Formula; Space group; Theory; Result; observed
bismuth pyrotitanate (Bi2Ti2O7); Ima2, no. 46; HSE06; "calculated least direct gap 3.97 eV; calculated band gap with spin-orbit coupling 3.42 eV; calculated least direct gap with spin-orbit coupling 3.78 eV"; "Bi2Ti2O7 (Fd-3m): band gap = 2.9 eV (powder); Bi2Ti2O7 (pyrochlore, Fd-3m): band gap = 2.8 eV (approximate)"
PuCsSeS; R3m, no. 160; HSE06; calculated least direct gap 2.32 eV; -
CH5ClN6; P21/c; r2SCAN+rVV10; calculated least direct gap 4.35 eV; -
Cs2Cu(CO3)2; Fdd2; HSE06; calculated least direct gap 3.68 eV; -
barium sulfide (BaS); P63/mmc, no. 194; HSE06; "calculated least direct gap 3.16 eV; calculated band gap with spin-orbit coupling 2.84 eV"; "BaS (Fm-3m): band gap = 4.0 eV; BaS (NaCl type, Fm-3m): smallest direct gap = 3.94 eV (single crystal, 2 K, direct gap at X point)"
niobium oxytriiodide (NbOI3); C2, no. 5; HSE06; "calculated least direct gap 1.57 eV; calculated band gap with spin-orbit coupling 1.44 eV; calculated least direct gap with spin-orbit coupling 1.49 eV"; -
EuCaSe2; R-3m, no. 166; HSE06; calculated least direct gap 1.44 eV; -
LiAsTeO6; P-31c, no. 163; HSE06; "calculated least direct gap 4.91 eV; calculated band gap with spin-orbit coupling 4.70 eV; calculated least direct gap with spin-orbit coupling 4.91 eV"; -